DFT results

Ta3In (No. 223) / SevenNet-0 (machine-learned potential) / energy of formation: 0.11 eV/atom
TiRuFeAl (No. 216) / PBEsol / density of states within about 0.4 eV of the Fermi level: 0.948 states/eV per atom / spin polarisation near the Fermi level: -42.34 % / largest spin moment on one atom: 0.799 μB
Sr2HfBiO6(010) (No. 14), 8.9 Å thin film / HSE06 (remark: doubtful: a missing or small moment may come from starting with too little spin, or none) / work function: 5.77 eV
Mn2ZnC(11-20) (No. 160), 4.2 Å thin film / HSE06 (remark: doubtful) / work function: 3.91 eV
Sn3Ge2SiN8 (Cm), neutral Ge-on-Sn antisite (4-fold site), 28-atom cell / r2SCAN / mean outward shift of the defect site's first shell of neighbours: -0.105 Å / largest shift of a host atom: 0.127 Å
La2BiSbO4Te2 (No. 38) / PBEsol / hole mass (harmonic mean over directions): 0.745 m_e / shear modulus (Hill average): 34.74 GPa / Young's modulus (Hill average): 89.97 GPa / highest zone-centre vibration of the computed cell: 505.4 cm⁻¹ / energy of mixing from LaBiO2Te and LaSbO2Te in the I4mm structure: -9.038 meV/atom / Poisson's ratio (Hill average): 0.295
TaZn (No. 129) / PBEsol / density of states within about 0.4 eV of the Fermi level: 0.794 states/eV per atom
Heusler HfPd2Sn (Fm-3m), (110) surface, 9.2 Å film / MACE-MPA-0 (machine-learned potential) / surface energy: 1.08 J/m2